DFT results

1. Na2C2O4 [P-1]: HSE theoretical minimum direct band gap 5.49 eV, crystal density 2.26 g/cm3
2. POI3 [C2/m]: HSE theoretical minimum direct band gap 2.93 eV